Relaxed structures from a DFT study of these cases:
- an O vacancy with added 2 H near the interface of amorphous SiO2 on amorphous InGaZnO4
- an O vacancy near the interface of amorphous SiO2 on amorphous InGaZnO4

They can include metastable forms and reference structures, such as a clean host or a free molecule. Learned potentials proposed many of the starting structures, and made any amorphous part.

A periodic cell (Ga20H2In20O149Si35Zn20, charge +3, net moment 1 μB), relaxed in r2SCAN:
246
Lattice="11 0 0 0 11 0 0 0 26.3236" pbc="T T T"
Si 9.219 10.159 0.118
O 7.529 10.044 0.222
O 4.574 10.341 0.227
Zn 0.492 5.789 0.406
O 6.67 1.966 0.464
Zn 8.805 2.279 0.47
O 1.541 7.494 0.499
O 4.649 3.824 0.62
Ga 6.157 0.23 0.713
O 9.607 0.602 0.673
O 2.148 2.587 0.679
In 5.434 5.862 0.936
O 9.601 6.047 0.882
O 1.905 10.44 0.872
O 6.702 7.491 1.125
O 9.966 9.095 1.122
Ga 0.823 8.739 1.79
Zn 3.039 3.973 1.926
In 8.701 7.535 1.884
O 9.139 3.394 2.028
In 1.936 1.146 2.146
O 1.19 4.853 2.07
H 9.101 0.555 2.266
O 5.842 10.963 2.502
Zn 4.457 9.521 2.594
Ga 10.784 3.771 2.723
O 4.393 5.484 2.75
O 2.631 8.514 2.8
O 10.849 7.557 3.014
O 8.709 0.68 3.182
O 0.463 2.114 3.229
Zn 7.99 2.575 3.263
O 3.292 0.032 3.398
O 3.189 2.637 3.45
O 0.429 10.109 3.507
O 8.121 8.611 3.576
Zn 7.298 10.308 3.625
Zn 0.895 6.094 3.727
Zn 3.734 7.099 3.727
O 6.215 2.909 3.767
Ga 5.582 4.626 3.918
In 4.92 1.284 4.091
O 7.045 5.733 4.062
Ga 2.138 9.785 4.109
O 10.534 4.743 4.305
O 5.118 8.4 4.258
In 10.461 0.829 4.537
In 9.963 8.656 4.659
O 2.374 6.437 4.932
Zn 6.875 7.592 4.915
Ga 2.378 2.313 5.131
In 8.731 5.242 5.147
O 6.291 10.967 5.206
O 8.919 2.384 5.268
O 4.722 4.652 5.544
O 1.251 0.937 5.656
O 8.728 7.241 5.777
O 2.652 9.368 5.779
O 9.419 10.49 5.829
O 3.937 1.669 5.957
O 1.788 3.827 6.01
Zn 4.967 9.375 6
H 9.161 2.722 6.18
Ga 3.049 5.187 6.231
O 0.188 7.803 6.157
In 7.713 0.954 6.4
Ga 1.95 7.848 6.571
Zn 0.143 4.124 6.819
Ga 5.378 3.731 7.027
O 6.258 8.038 6.974
O 9.553 5.085 7.109
O 6.088 2.063 7.375
O 3.001 6.612 7.408
Ga 9.965 7.01 7.357
In 1.955 10.811 7.352
O 4.334 10.198 7.637
Ga 4.553 1.017 7.728
O 6.637 4.915 7.715
O 8.966 2.482 7.848
Zn 9.876 10.186 7.779
O 3.787 4.152 7.873
Ga 7.394 8.907 8.134
Zn 5.597 6.559 8.249
O 7.697 10.825 8.154
O 9.177 8.439 8.285
O 1.711 8.899 8.302
O 0.207 0.304 8.472
O 2.835 1.391 8.505
Ga 7.993 3.903 8.555
O 0.324 6.417 8.644
Ga 2.554 3.196 8.795
O 0.698 3.538 8.772
Zn 10.378 1.92 9.129
In 2.308 7.074 9.413
Ga 6.951 0.947 9.539
O 4.476 7.495 9.495
Ga 10.759 5.004 9.622
O 5.13 0.645 9.681
O 7.008 2.844 9.832
O 8.917 4.924 9.824
In 4.76 9.506 9.82
O 6.825 8.893 9.875
Zn 0.97 9.605 10.042
O 3.428 3.109 10.477
Zn 5.344 3.681 10.642
O 6.115 5.561 10.655
O 3.166 5.749 10.749
O 2.926 10.066 10.798
O 10.35 10.221 10.827
In 3.164 1.086 10.96
O 7.803 0.428 11.056
O 9.88 2.32 11.112
O 1.394 8.006 11.169
In 8.456 9.357 11.152
O 0.465 4.982 11.307
Ga 7.891 5.684 11.252
Ga 4.703 6.583 11.36
Zn 2.333 4.296 11.621
O 8.822 7.195 11.697
Ga 10.661 0.736 11.863
O 1.308 1.562 11.893
In 7.883 2.37 11.887
O 4.789 8.357 12.064
O 5.75 2.446 12.213
Zn 10.48 3.799 12.492
In 0.317 6.834 12.5
O 7.795 4.388 12.578
In 2.755 8.892 12.788
O 3.61 1.125 13.032
O 4.594 5.513 13.103
O 7.643 9.336 13.094
O 9.922 10.968 13.4
O 5.929 0.062 13.517
Si 5.14 1.475 13.455
O 2.383 4.135 13.536
O 2.276 6.819 13.477
O 10.242 5.446 13.637
Ga 5.79 9.043 13.564
Zn 8.542 7.691 13.669
O 10.426 8.323 13.672
O 1.371 10.133 13.738
O 10.809 2.591 13.945
Zn 7.866 0.054 14.022
In 1.903 2.003 13.977
O 8.225 1.984 14.022
In 6.113 4.164 13.971
Si 3.163 5.533 13.971
Si 10.846 9.816 14.148
O 6.556 7.5 14.407
O 4.119 9.161 14.516
O 5.231 2.464 14.698
Si 9.51 2.472 14.929
Si 9.807 5.386 15.199
O 8.675 6.567 15.424
O 9.159 3.942 15.506
O 3.498 5.607 15.537
O 6.468 5.128 15.672
Si 7.011 6.608 15.692
O 10.36 9.931 15.702
O 2.102 1.976 15.947
O 9.848 1.476 16.141
O 0.098 5.658 16.1
Si 4.092 9.657 16.087
O 5.422 10.574 16.22
O 7.915 10.808 16.368
O 2.769 10.48 16.471
Si 9.54 10.965 16.635
Si 2.47 0.957 17.121
O 4.387 3.687 17.075
Si 3.615 5.083 17.073
O 6.688 7.341 17.082
O 4.282 8.437 17.112
Si 6.526 0.172 17.221
O 6.311 1.761 17.408
Si 0.592 5.524 17.63
O 2.105 4.957 17.66
Si 5.295 7.464 17.915
O 3.785 1.364 17.996
Si 4.954 2.485 17.968
O 4.489 6.075 18.011
O 1.249 0.869 18.173
O 9.891 10.749 18.177
O 0.54 7.018 18.255
O 10.573 4.562 18.44
O 6.51 10.472 18.677
Si 10.904 0.713 19.026
O 10.074 2.086 19.217
O 5.324 3.057 19.443
O 5.763 8.053 19.355
O 2.567 8.121 19.568
Si 10.323 3.593 19.71
Si 1.112 7.417 19.702
Si 5.865 9.599 19.88
O 4.326 9.97 20.245
O 3.104 4.089 20.393
O 0.248 0.079 20.459
O 0.135 8.448 20.478
O 0.634 3.546 20.645
O 9.069 4.126 20.617
O 1.28 6.07 20.57
Si 4.675 3.879 20.659
Si 3.309 8.852 20.815
O 5.287 5.374 20.856
Si 1.745 4.615 21.061
Si 0.597 9.766 21.316
O 6.673 9.803 21.256
O 4.029 7.687 21.708
O 2.173 9.618 21.675
O 4.878 3.065 22.046
Si 5.009 6.444 22.034
Si 8.778 4.011 22.199
O 6.461 7.037 22.402
O 7.472 3.123 22.51
O 1.913 4.732 22.666
O 10.829 9.87 22.721
O 6.028 0.892 22.847
Si 6.717 10.432 22.761
O 10.121 3.436 22.901
O 8.884 8.124 22.866
Si 6.056 2.488 22.977
O 8.546 5.47 22.953
O 8.305 10.697 23.029
Si 7.849 6.937 23.169
O 4.372 5.611 23.311
Si 9.408 9.583 23.377
Si 2.932 5.067 23.854
O 6.074 9.478 23.889
O 5.742 2.908 24.529
Si 10.544 3.461 24.458
O 2.979 3.691 24.746
O 0.697 2.373 24.778
O 2.373 6.321 24.751
O 7.568 6.947 24.787
O 9.625 9.636 24.982
O 10.881 4.947 25.053
O 2.76 9.103 25.11
O 2.884 0.906 25.165
O 9.093 3.197 25.195
Si 2.206 2.399 25.38
In 8.697 5.301 25.538
In 6.22 8.449 25.607
Si 2.754 7.575 25.7
Si 3.013 10.478 25.95
Si 5.923 3.274 26.081
O 4.31 7.331 26.203
O 6.884 4.586 26.306

A periodic cell (Ga20H2In20O149Si35Zn20, charge +3, net moment 1 μB), relaxed in r2SCAN:
246
Lattice="11 0 0 0 11 0 0 0 26.3236" pbc="T T T"
O 6.859 4.56 0.008
Si 9.209 10.105 0.129
O 7.52 10 0.222
O 4.575 10.311 0.209
Zn 8.781 2.205 0.379
Zn 0.46 5.771 0.411
O 6.644 1.928 0.454
O 1.516 7.471 0.508
O 4.617 3.801 0.616
Ga 6.148 0.189 0.726
O 9.592 0.554 0.675
O 2.135 2.586 0.669
In 5.39 5.833 0.941
O 9.569 6.036 0.886
O 1.915 10.435 0.878
O 6.657 7.465 1.143
O 9.944 9.053 1.153
Ga 0.797 8.676 1.828
O 9.067 3.365 1.909
Zn 2.989 3.965 1.942
In 8.654 7.506 1.899
In 1.945 1.143 2.134
O 1.118 4.809 2.072
H 9.058 0.566 2.241
O 5.842 10.909 2.514
Zn 4.473 9.469 2.602
Ga 10.684 3.728 2.658
O 4.319 5.477 2.744
O 2.637 8.468 2.799
O 10.81 7.483 3.042
O 0.37 2.057 3.142
Zn 7.844 2.591 3.107
O 8.676 0.702 3.163
O 3.296 0.004 3.382
O 3.08 2.622 3.478
O 6.038 2.905 3.546
O 0.456 10.002 3.464
O 8.086 8.595 3.599
Zn 7.299 10.321 3.685
Zn 0.801 5.978 3.771
Zn 3.672 7.059 3.78
Ga 5.49 4.607 3.922
In 4.882 1.265 4.11
O 6.958 5.695 4.135
Ga 2.172 9.743 4.101
O 10.395 4.638 4.273
O 5.08 8.374 4.29
In 10.501 0.665 4.393
In 9.923 8.565 4.676
O 2.289 6.36 4.946
Zn 6.841 7.561 4.929
O 8.386 2.84 5.125
O 6.324 0.047 5.237
Ga 2.314 2.306 5.175
H 9.358 2.856 5.179
In 8.636 5.167 5.241
O 4.61 4.598 5.543
O 1.206 0.879 5.622
O 8.706 7.184 5.803
O 2.647 9.332 5.781
O 9.384 10.545 5.781
O 3.863 1.598 5.965
Zn 4.976 9.387 6.006
O 1.626 3.742 6.126
O 0.152 7.844 6.212
Ga 2.912 5.117 6.275
In 7.778 1.126 6.397
Ga 1.919 7.838 6.599
Zn 10.888 3.687 6.999
Ga 5.366 3.804 7.047
O 6.276 8.076 6.978
O 9.517 5.08 7.202
O 6.07 2.129 7.33
In 1.992 10.809 7.341
O 2.93 6.572 7.42
Ga 9.957 6.988 7.403
O 4.339 10.22 7.633
Ga 4.571 1.044 7.722
O 6.673 4.949 7.693
Zn 9.901 10.214 7.707
O 9.182 2.522 7.787
O 3.756 4.148 7.883
Ga 7.414 8.99 8.101
O 7.729 10.909 8.117
Zn 5.684 6.596 8.289
O 9.182 8.484 8.259
O 1.751 8.906 8.316
O 0.237 0.277 8.481
O 2.845 1.386 8.527
Ga 8.111 3.953 8.487
O 0.301 6.474 8.723
Ga 2.553 3.186 8.827
O 0.707 3.51 8.896
Zn 10.408 1.844 9.251
In 2.323 7.082 9.427
Ga 6.979 0.952 9.547
O 4.499 7.506 9.481
O 5.158 0.671 9.659
Ga 10.798 5.024 9.668
O 7.1 2.852 9.765
O 6.842 8.957 9.843
In 4.768 9.523 9.796
O 8.959 4.9 9.871
Zn 0.977 9.614 10.034
O 3.477 3.116 10.486
Zn 5.412 3.67 10.606
O 6.142 5.573 10.624
O 3.193 5.768 10.761
O 2.96 10.077 10.804
O 10.381 10.238 10.865
In 3.198 1.095 10.968
O 7.834 0.439 11.059
In 8.477 9.367 11.145
O 9.923 2.303 11.17
O 1.42 8.026 11.189
O 0.52 4.993 11.346
Ga 7.913 5.688 11.253
Ga 4.734 6.591 11.358
Zn 2.393 4.302 11.635
O 8.828 7.209 11.693
Ga 10.71 0.723 11.936
O 1.348 1.566 11.922
In 7.92 2.386 11.887
O 4.823 8.358 12.065
O 5.786 2.419 12.167
Zn 10.561 3.791 12.519
In 0.358 6.839 12.525
O 7.78 4.4 12.579
In 2.786 8.902 12.786
O 3.649 1.125 13.038
O 4.625 5.526 13.107
O 7.669 9.339 13.089
Si 5.184 1.48 13.435
O 5.964 0.066 13.527
O 2.309 6.828 13.494
O 9.947 10.955 13.451
O 2.421 4.141 13.551
O 10.249 5.445 13.636
Ga 5.819 9.047 13.566
Zn 8.562 7.692 13.669
O 10.448 8.31 13.701
O 1.392 10.122 13.754
Zn 7.897 0.055 14.028
In 1.958 2.012 14.003
O 8.265 1.987 14.019
O 10.854 2.581 13.972
In 6.141 4.193 13.983
Si 3.199 5.543 13.982
Si 10.875 9.799 14.185
O 6.589 7.51 14.423
O 4.146 9.167 14.516
O 5.27 2.482 14.669
Si 9.541 2.466 14.941
Si 9.829 5.385 15.203
O 8.702 6.567 15.438
O 9.187 3.939 15.514
O 3.537 5.612 15.546
O 6.492 5.139 15.694
Si 7.041 6.618 15.711
O 10.394 9.914 15.74
O 2.123 1.973 15.974
O 0.13 5.656 16.091
Si 4.116 9.653 16.091
O 9.867 1.466 16.153
O 5.445 10.57 16.229
O 7.937 10.8 16.381
O 2.794 10.475 16.48
Si 9.561 10.956 16.654
Si 2.492 0.947 17.142
O 4.406 3.68 17.079
Si 3.642 5.082 17.081
O 6.716 7.351 17.1
O 4.303 8.428 17.109
Si 6.547 0.167 17.233
O 6.33 1.758 17.413
Si 0.616 5.527 17.625
O 2.129 4.962 17.661
Si 5.316 7.465 17.925
O 3.808 1.358 18.013
Si 4.974 2.481 17.977
O 4.518 6.07 18.022
O 1.272 0.85 18.194
O 0.561 7.024 18.245
O 9.904 10.746 18.198
O 10.588 4.569 18.43
O 6.524 10.474 18.691
Si 10.919 0.711 19.042
O 10.093 2.09 19.207
O 5.343 3.059 19.45
O 5.772 8.056 19.366
O 2.579 8.139 19.564
Si 10.331 3.599 19.699
Si 1.128 7.426 19.693
Si 5.879 9.601 19.895
O 4.342 9.975 20.265
O 3.112 4.076 20.393
O 0.248 0.086 20.483
O 0.146 8.45 20.471
O 0.64 3.556 20.635
O 9.069 4.125 20.601
O 1.306 6.075 20.555
Si 4.682 3.872 20.666
Si 3.316 8.857 20.822
O 5.286 5.368 20.868
Si 1.754 4.618 21.053
Si 0.598 9.762 21.325
O 6.692 9.8 21.269
O 4.025 7.683 21.711
O 2.176 9.62 21.681
O 4.882 3.051 22.049
Si 5.003 6.441 22.043
Si 8.776 4.002 22.183
O 6.452 7.035 22.412
O 7.477 3.102 22.493
O 1.908 4.736 22.658
O 10.826 9.846 22.73
Si 6.721 10.418 22.781
O 6.036 0.879 22.864
O 10.131 3.439 22.875
O 8.531 5.453 22.942
O 8.881 8.1 22.878
Si 6.062 2.476 22.979
O 8.307 10.673 23.071
Si 7.841 6.918 23.178
O 4.362 5.611 23.32
Si 9.411 9.553 23.395
Si 2.921 5.061 23.854
O 6.062 9.458 23.894
Si 10.533 3.45 24.437
O 5.748 2.909 24.527
O 2.969 3.678 24.732
O 0.685 2.364 24.768
O 2.349 6.306 24.756
O 7.552 6.918 24.796
O 9.64 9.582 25
O 9.067 3.173 25.141
O 10.853 4.928 25.061
O 2.737 9.088 25.116
O 2.878 0.895 25.165
Si 2.196 2.388 25.371
In 8.668 5.263 25.556
In 6.192 8.421 25.609
Si 2.727 7.561 25.706
Si 3.006 10.464 25.951
Si 5.898 3.25 26.089
O 4.284 7.311 26.204

A periodic cell (Ga20H2In20O149Si35Zn20, charge +1, net moment 1 μB), relaxed in r2SCAN:
246
Lattice="11 0 0 0 11 0 0 0 26.3236" pbc="T T T"
Si 9.266 10.137 0.13
O 7.583 10.045 0.156
O 6.705 1.981 0.411
Zn 8.825 2.256 0.486
Zn 0.478 5.85 0.513
O 1.508 7.584 0.526
O 9.666 0.593 0.637
O 4.625 3.839 0.587
Ga 6.231 0.243 0.673
O 2.131 2.613 0.705
O 2.121 10.538 0.831
In 5.377 5.885 0.938
O 9.585 6.096 0.95
O 6.651 7.525 1.151
O 9.946 9.083 1.183
In 8.644 7.553 1.946
Ga 0.835 8.779 1.937
O 9.114 3.399 2.004
Zn 2.966 3.987 1.967
In 1.933 1.114 2.184
O 1.099 4.892 2.174
H 9.246 0.573 2.337
O 5.963 10.847 2.432
O 4.272 5.505 2.705
Zn 4.552 9.43 2.668
Ga 10.706 3.771 2.797
O 2.64 8.534 2.846
O 8.839 0.69 3.238
O 6.047 2.933 3.222
O 10.842 7.632 3.175
O 0.67 10.344 3.185
O 0.47 2.156 3.254
Zn 7.959 2.612 3.288
O 3.175 2.596 3.42
O 3.504 10.995 3.398
Zn 7.448 10.325 3.602
O 8.054 8.525 3.686
Ga 5.502 4.581 3.798
Zn 3.594 7.071 3.768
Zn 0.715 6.054 3.92
In 5.056 1.297 3.979
O 7.003 5.616 4.006
Ga 2.206 9.921 4.147
O 5.09 8.302 4.269
O 10.355 4.654 4.441
In 10.63 0.79 4.584
Zn 6.804 7.391 4.875
In 9.799 8.4 4.88
O 2.328 6.272 5.005
O 6.406 10.998 5.143
Ga 2.566 2.266 5.156
O 8.091 2.728 5.212
O 1.669 0.652 5.433
O 4.723 4.602 5.468
In 8.313 4.836 5.506
O 2.429 9.137 5.732
Zn 5.165 9.512 5.835
O 9.602 10.355 5.777
O 4.254 1.909 5.944
O 8.591 6.919 5.913
H 10.484 2.071 6.027
O 0.113 7.369 6.147
O 1.838 3.643 6.152
Zn 10.89 3.678 6.159
Ga 3.087 5.035 6.264
In 7.858 1.031 6.378
Ga 1.85 7.638 6.558
Ga 5.386 3.442 6.845
O 6.225 8.056 6.895
O 6.897 4.479 7.232
O 9.653 4.748 7.283
In 2.04 10.611 7.311
O 3.076 6.529 7.437
Ga 9.927 6.694 7.429
O 4.229 10.159 7.38
O 6.16 1.81 7.564
Ga 4.595 0.871 7.823
Zn 9.851 10.062 7.777
O 3.909 4.048 7.866
Zn 4.861 7.188 7.857
O 7.773 10.616 8.001
Ga 7.426 8.749 8.123
O 8.746 2.054 8.244
O 9.206 8.253 8.253
O 1.638 8.735 8.276
O 0.283 0.117 8.442
O 2.858 1.3 8.437
Ga 8.06 3.801 8.504
Ga 2.556 3.113 8.675
O 0.35 6.292 8.709
O 0.732 3.311 8.939
Zn 10.477 1.762 9.111
Ga 7.099 1.068 9.261
Ga 10.77 4.798 9.549
In 2.196 7.052 9.508
O 4.314 7.643 9.608
O 5.206 0.529 9.673
O 6.91 2.956 9.848
O 8.908 4.883 9.802
O 6.876 8.735 9.88
Zn 0.959 9.648 9.993
In 4.917 9.52 10.186
O 3.389 3.086 10.427
Zn 5.259 3.741 10.534
O 6.1 5.576 10.74
O 3.151 5.725 10.777
O 7.748 0.43 10.882
O 2.916 10.08 10.872
O 10.356 10.264 10.858
In 3.146 1.099 10.974
In 8.467 9.389 11.089
O 9.835 2.31 11.173
Ga 7.902 5.669 11.205
O 1.319 8.061 11.203
O 0.396 4.957 11.304
Ga 4.683 6.579 11.369
Zn 2.239 4.249 11.567
O 8.858 7.173 11.713
In 7.795 2.348 11.777
Ga 10.64 0.774 11.912
O 1.299 1.565 11.929
O 4.797 8.378 12.118
O 5.704 2.504 12.242
In 0.205 6.831 12.437
Zn 10.301 3.834 12.483
O 7.873 4.367 12.555
In 2.684 8.891 12.811
O 7.615 9.367 13.023
O 3.59 1.157 13.066
O 4.586 5.58 13.14
O 9.909 10.973 13.442
O 5.91 0.094 13.513
Si 5.117 1.517 13.479
O 2.395 4.146 13.508
O 2.223 6.828 13.459
Zn 8.51 7.725 13.647
Ga 5.775 9.099 13.604
O 10.232 5.46 13.671
O 10.395 8.324 13.709
O 1.348 10.129 13.813
Zn 7.872 0.084 13.934
In 6.127 4.173 13.894
O 8.197 1.999 13.996
In 1.872 2.067 13.976
O 10.779 2.631 13.953
Si 3.132 5.558 13.953
Si 10.821 9.81 14.188
O 6.581 7.613 14.477
O 4.088 9.192 14.537
O 5.244 2.495 14.726
Si 9.471 2.486 14.914
Si 9.781 5.391 15.216
O 9.116 3.951 15.518
O 3.423 5.633 15.539
O 8.66 6.577 15.453
O 6.42 5.17 15.6
Si 7.002 6.629 15.703
O 10.331 9.934 15.744
O 2.092 1.995 15.951
O 9.812 1.495 16.137
O 0.068 5.647 16.13
Si 4.071 9.689 16.102
O 5.388 10.626 16.223
O 7.889 10.819 16.393
O 2.75 10.496 16.524
Si 9.509 10.99 16.645
Si 2.454 0.991 17.133
O 4.383 3.725 17.071
Si 3.583 5.106 17.063
O 6.68 7.302 17.127
O 4.299 8.472 17.122
Si 6.505 0.202 17.221
O 6.3 1.791 17.424
Si 0.582 5.532 17.647
O 2.086 4.941 17.68
Si 5.28 7.476 17.932
O 3.767 1.41 18.008
Si 4.942 2.524 17.967
O 4.437 6.107 18.016
O 1.233 0.918 18.189
O 0.57 7.041 18.244
O 9.868 10.797 18.192
O 10.555 4.605 18.488
O 6.487 10.493 18.673
Si 10.888 0.749 19.039
O 10.064 2.124 19.252
O 5.318 3.102 19.439
O 5.751 8.074 19.37
O 2.592 8.157 19.569
Si 1.141 7.442 19.69
Si 10.314 3.629 19.753
Si 5.875 9.623 19.89
O 4.345 10.002 20.282
O 3.099 4.073 20.437
O 0.238 0.099 20.464
O 1.313 6.092 20.55
O 0.153 8.467 20.458
O 0.631 3.58 20.678
Si 4.676 3.892 20.679
O 9.068 4.16 20.664
Si 3.322 8.88 20.83
O 5.26 5.397 20.873
Si 1.749 4.644 21.087
O 6.723 9.845 21.238
Si 0.597 9.782 21.312
O 4.033 7.715 21.721
O 2.174 9.648 21.669
O 4.917 3.059 22.043
Si 5.006 6.467 22.061
Si 8.789 4.036 22.252
O 6.469 7.033 22.408
O 7.502 3.111 22.532
O 1.899 4.809 22.684
O 10.834 9.86 22.714
Si 6.751 10.43 22.769
O 6.061 0.891 22.88
O 10.147 3.494 22.944
O 8.892 8.118 22.889
Si 6.079 2.491 23.002
O 8.528 5.485 22.994
O 8.334 10.689 23.073
Si 7.837 6.952 23.22
O 4.356 5.649 23.334
Si 9.434 9.565 23.413
O 6.106 9.418 23.828
Si 2.902 5.148 23.891
O 5.744 2.95 24.527
Si 10.553 3.51 24.512
O 2.342 6.421 24.747
O 0.709 2.418 24.796
O 2.947 3.781 24.777
O 7.552 6.973 24.829
O 9.713 9.597 25.002
O 2.954 1.008 25.106
O 10.882 4.989 25.13
O 2.78 9.171 25.073
O 9.096 3.23 25.222
Si 2.219 2.457 25.41
In 8.689 5.325 25.623
In 6.169 8.506 25.633
Si 2.717 7.667 25.721
Si 3.124 10.564 25.874
Si 5.921 3.297 26.093
O 4.271 7.384 26.218
O 6.861 4.625 26.318
O 4.731 10.384 26.31

A periodic cell (Ga20H2In20O149Si35Zn20, charge +4), relaxed in r2SCAN:
246
Lattice="11 0 0 0 11 0 0 0 26.3236" pbc="T T T"
O 6.864 4.548 0.015
Si 9.202 10.104 0.131
O 7.511 9.99 0.235
O 4.525 10.305 0.304
Zn 8.772 2.199 0.367
Zn 0.462 5.764 0.393
O 6.633 1.919 0.458
O 1.523 7.455 0.514
O 4.617 3.8 0.62
Ga 6.14 0.181 0.733
O 9.576 0.55 0.695
O 2.128 2.587 0.669
In 5.396 5.826 0.931
O 9.571 6.018 0.888
O 1.865 10.418 0.894
O 6.663 7.456 1.145
O 9.945 9.053 1.155
Ga 0.797 8.675 1.804
O 9.058 3.353 1.909
Zn 2.994 3.967 1.931
In 8.659 7.502 1.882
In 1.943 1.153 2.129
O 1.117 4.8 2.069
H 9.057 0.562 2.238
Zn 4.444 9.496 2.526
O 5.844 10.92 2.53
Ga 10.677 3.727 2.64
O 4.336 5.483 2.746
O 2.652 8.468 2.787
O 10.819 7.473 3.027
O 0.364 2.056 3.139
Zn 7.835 2.576 3.1
O 8.682 0.694 3.168
O 3.277 0.012 3.373
O 3.081 2.631 3.477
O 0.445 9.976 3.501
O 6.044 2.9 3.579
O 8.098 8.596 3.592
Zn 7.295 10.314 3.691
Zn 0.815 5.97 3.752
Zn 3.694 7.069 3.78
Ga 5.488 4.604 3.927
In 4.879 1.256 4.115
Ga 2.18 9.726 4.09
O 6.959 5.687 4.16
O 10.395 4.623 4.269
O 5.089 8.394 4.295
In 10.5 0.659 4.378
In 9.936 8.563 4.652
O 2.296 6.367 4.926
Zn 6.845 7.569 4.932
O 8.435 2.817 5.109
H 9.403 2.902 5.115
O 6.347 0.074 5.241
Ga 2.309 2.323 5.169
In 8.648 5.179 5.236
O 4.603 4.607 5.543
O 1.167 0.931 5.633
O 8.714 7.196 5.789
O 2.635 9.362 5.784
O 9.379 10.59 5.785
O 3.84 1.573 5.956
Zn 4.969 9.373 6.017
O 1.626 3.761 6.12
O 0.147 7.879 6.208
Ga 2.906 5.142 6.268
In 7.789 1.149 6.401
Ga 1.906 7.879 6.623
Zn 10.904 3.717 7.012
O 6.288 8.077 6.989
Ga 5.361 3.832 7.053
O 9.527 5.094 7.182
O 6.063 2.153 7.3
In 1.986 10.847 7.333
O 2.897 6.59 7.417
Ga 9.957 7.007 7.394
O 4.35 10.226 7.627
Ga 4.579 1.05 7.714
O 6.687 4.958 7.687
Zn 9.908 10.229 7.713
O 9.181 2.538 7.782
O 3.75 4.172 7.88
Ga 7.412 9.015 8.104
O 7.728 10.932 8.113
O 9.18 8.506 8.235
Zn 5.728 6.6 8.348
O 1.744 8.941 8.317
O 0.23 0.318 8.456
O 2.852 1.407 8.514
Ga 8.107 3.954 8.495
O 0.291 6.495 8.716
Ga 2.558 3.203 8.829
O 0.71 3.533 8.895
Zn 10.404 1.861 9.263
In 2.325 7.1 9.43
O 4.495 7.526 9.474
O 5.16 0.684 9.643
Ga 6.979 0.962 9.554
Ga 10.798 5.049 9.673
O 7.098 2.86 9.756
O 6.85 8.98 9.845
In 4.773 9.536 9.808
O 8.959 4.92 9.858
Zn 0.988 9.629 10.055
O 3.482 3.128 10.481
Zn 5.42 3.685 10.623
O 6.14 5.601 10.587
O 3.197 5.774 10.748
O 2.962 10.096 10.8
O 10.382 10.271 10.843
In 3.202 1.112 10.975
O 7.838 0.45 11.058
O 9.918 2.323 11.165
Ga 7.908 5.705 11.247
O 1.429 8.036 11.188
In 8.482 9.389 11.17
O 0.525 5.011 11.344
Ga 4.73 6.602 11.364
Zn 2.399 4.314 11.635
O 8.812 7.228 11.684
Ga 10.715 0.745 11.94
O 1.35 1.594 11.911
In 7.92 2.386 11.905
O 5.782 2.405 12.145
O 4.828 8.373 12.059
Zn 10.573 3.806 12.523
In 0.378 6.847 12.54
O 7.755 4.41 12.56
In 2.796 8.922 12.8
O 3.646 1.13 13.04
O 4.631 5.528 13.091
O 7.675 9.354 13.11
Si 5.184 1.487 13.428
O 9.938 10.965 13.436
O 5.965 0.075 13.528
O 2.42 4.155 13.547
O 2.326 6.841 13.491
O 10.243 5.46 13.63
Ga 5.825 9.052 13.575
Zn 8.566 7.696 13.671
O 10.451 8.325 13.682
O 1.387 10.144 13.735
In 1.961 2.024 14.01
O 8.263 1.998 14.024
O 10.853 2.584 13.962
In 6.149 4.212 14.004
Si 3.208 5.551 13.981
Zn 7.885 0.063 14.084
Si 10.872 9.814 14.174
O 6.587 7.501 14.409
O 4.152 9.172 14.518
O 5.272 2.498 14.654
Si 9.545 2.477 14.943
Si 9.834 5.4 15.205
O 8.707 6.584 15.437
O 9.193 3.952 15.508
O 3.56 5.615 15.539
O 6.506 5.15 15.712
Si 7.045 6.634 15.715
O 10.392 9.924 15.728
O 2.122 1.992 15.978
O 9.873 1.474 16.149
O 0.138 5.671 16.085
Si 4.118 9.662 16.097
O 5.455 10.569 16.232
O 7.941 10.811 16.375
O 2.797 10.494 16.464
Si 9.568 10.964 16.654
Si 2.494 0.959 17.143
O 4.413 3.684 17.074
Si 3.653 5.088 17.08
O 6.713 7.383 17.091
O 4.293 8.437 17.116
Si 6.55 0.172 17.241
O 6.333 1.762 17.413
O 2.137 4.975 17.649
Si 0.622 5.537 17.623
Si 5.315 7.478 17.927
O 3.812 1.365 18.012
Si 4.978 2.489 17.98
O 4.531 6.076 18.018
O 1.274 0.853 18.192
O 0.563 7.03 18.249
O 9.909 10.749 18.195
O 10.596 4.572 18.42
O 6.529 10.48 18.7
Si 10.923 0.716 19.042
O 10.094 2.094 19.2
O 5.773 8.062 19.369
O 5.345 3.069 19.451
O 2.579 8.139 19.574
Si 10.335 3.603 19.69
Si 1.125 7.431 19.701
Si 5.877 9.606 19.902
O 4.339 9.98 20.268
O 3.115 4.097 20.39
O 0.249 0.094 20.484
O 0.143 8.459 20.476
O 0.643 3.557 20.628
O 9.072 4.128 20.593
O 1.294 6.082 20.567
Si 4.684 3.885 20.665
Si 3.314 8.863 20.829
O 5.295 5.378 20.874
Si 1.752 4.623 21.051
Si 0.598 9.771 21.328
O 6.682 9.795 21.285
O 4.027 7.692 21.722
O 2.174 9.625 21.689
O 4.877 3.063 22.049
Si 5.003 6.448 22.048
Si 8.778 3.999 22.172
O 6.45 7.043 22.434
O 7.475 3.106 22.489
O 1.907 4.727 22.661
O 10.821 9.861 22.732
Si 6.708 10.424 22.79
O 6.027 0.886 22.862
O 10.13 3.43 22.868
O 8.537 5.45 22.941
O 8.883 8.104 22.882
Si 6.059 2.483 22.971
O 8.293 10.674 23.088
Si 7.85 6.914 23.173
O 4.362 5.612 23.326
Si 9.408 9.559 23.395
Si 2.925 5.049 23.85
O 6.036 9.489 23.924
Si 10.533 3.436 24.426
O 5.748 2.911 24.526
O 2.972 3.662 24.731
O 0.683 2.35 24.767
O 2.352 6.284 24.771
O 7.569 6.911 24.798
O 9.634 9.587 25.005
O 9.066 3.162 25.134
O 10.851 4.913 25.058
O 2.733 9.078 25.134
O 2.87 0.878 25.193
Si 2.193 2.379 25.369
In 8.672 5.249 25.544
In 6.214 8.396 25.594
Si 2.734 7.545 25.708
Si 2.978 10.45 25.976
Si 5.896 3.245 26.085
O 4.294 7.308 26.207
